{"formula": "Ag3InP2O8", "sg": "C2/m", "case": "+3% biaxial strain in the (001) plane", "xc": "LDA", "calculated energy band gap [eV]": 1.13}
{"formula": "hexagonal TiS", "sg": "P6̄m2, no. 187", "case": "at 8 GPa", "xc": "GFN1-xTB (tight binding)", "calculated energy band gap [eV]": 0.00}
{"formula": "AuNiP", "sg": "P4/nmm", "xc": "WC", "calculated energy band gap [eV]": 0.00}
{"formula": "wolframite-type MnMoO₄", "case": "-0.75% biaxial strain in the (001) plane", "xc": "LC-ωPBE", "calculated energy band gap [eV]": 6.50}
{"formula": "tetragonal Na₂CuSbS₄", "sg": "I4̄2m, no. 121", "xc": "rMS-RPBEl", "calculated energy band gap [eV]": 0.97}
{"formula": "PbFCl-type CaFCl", "xc": "GW (G0W0@LDA)", "calculated energy band gap [eV]": 8.94}
{"formula": "HfS2", "sg": "Fd-3m", "xc": "rev-vdW-DF2", "calculated energy band gap [eV]": 0.50, "measured": "HfS2 (C6): band gap = 1.96 eV (indirect)"}
{"formula": "monoclinic RhCu₄Al₅", "sg": "C2/m, no. 12", "case": "+1.5% biaxial strain in the (010) plane", "xc": "HSE06", "calculated energy band gap [eV]": 0.00}
{"formula": "hexagonal Na₃Ba₃As₂Bi", "sg": "P6̄2m, no. 189", "case": "at 1.5 GPa", "xc": "evGW0@r²SCAN", "calculated energy band gap [eV]": 1.59}
{"formula": "Ti5Cr", "sg": "Cmmm", "case": "+3% shear strain between [001] and [010]", "xc": "rMS-RPBEl", "calculated energy band gap [eV]": 0.00}
{"formula": "orthorhombic InAlPAs", "sg": "Pmm2, no. 25", "xc": "r2SCAN", "calculated energy band gap [eV]": 1.49}
{"formula": "monoclinic Al₇P₂N₃Sb₂", "sg": "Cm, no. 8", "xc": "HSE06", "calculated energy band gap [eV]": 0.00}